DFT results

According to B3LYP-D4/C-PCM, the first transition state in the aqueous oxidation of the Ge-Te bond of GeH2(OH)-TeGeH3 (a cluster model of GeTe) by Br2 (3 further explicit waters, etchant at 1 mol/L, multistep oxidation; at this point: Te-Br forms) has a Ge(central)–Te(leaving) bond length of 2.580 Å and an imaginary-mode frequency ν$_i$ (magnitude) of 46 1/cm.

At the B3LYP-D4/C-PCM level, the intermediate in the aqueous cleavage of the Ge-Te bond of GeH2(OH)-TeGeH3 (a cluster model of GeTe) by HF (3 further explicit waters, etchant at 1 mol/L, associative path; at this point: adduct) shows a Ge(central)–Te(leaving) bond length of 2.830 Å, a d(Ge–F) of the new bond of 1.967 Å and an angle between the newly bound group and the leaving group at the reaction center of 176 deg.